unsupported w-GaN(10-10) film (P6_3mc, 6 cation layers), 2×1 cell, bare, doped with 1 Al for Ga per 33 Å² cell, dopants in the second cation layer
functional: r2SCAN+rVV10
remark: not checked against measurements
ECN_av(Al): 4.0
average Al bond length: 1.890 Å
average Bader charge of Al: 2.41 e
mean per-bond change in bond vector at large distances from the dopants: 0.00 Å

vacuum-separated HfO2 (111) slab containing 6 cation layers and constructed from the monoclinic structure (space group P21/c), bare, doped with 2 Al for Hf and 1 O vacancy per 49 Å² cell, dopants in the middle layers
functional: r2SCAN+rVV10
remark: not checked against measurements
ECN_av(Al): 4.9
average Al bond length: 1.883 Å
average Bader charge of Al: 2.51 e
nearest-neighbor Al–Al distance: 2.88 Å
nearest oxygen vacancy–aluminum distance: 2.29 Å
mean per-bond change in bond vector at large distances from the dopants: 0.04 Å

unsupported slab model of β-Ga2O3(100) built from 6 cation layers of the C2/m crystal, indexed on a 12.2 × 3.0 × 5.8 Å cell, 2×1 cell, bare, doped with 1 Al for Ga per 35 Å² cell, dopants in the middle layers
functional: r2SCAN+rVV10
remark: not checked against measurements
ECN_av(Al): 5.9
average Al bond length: 1.925 Å
average Bader charge of Al: 2.53 e
mean per-bond change in bond vector at large distances from the dopants: 0.00 Å

free-standing (001) slab of antipolar orthorhombic (Pbca) ZrO2 with 6 cation layers, indexed on a 10.1 × 5.3 × 5.1 Å cell, bare, doped with 2 Al for Zr and 1 O vacancy per 53 Å² cell, dopants in the second cation layer
functional: r2SCAN+rVV10
remark: not checked against measurements; includes a lasting rearrangement of the host
ECN_av(Al): 4.8
average Al bond length: 1.853 Å
average Bader charge of Al: 2.50 e
nearest-neighbor Al–Al distance: 2.90 Å
nearest oxygen vacancy–aluminum distance: 3.11 Å
mean per-bond change in bond vector at large distances from the dopants: 0.04 Å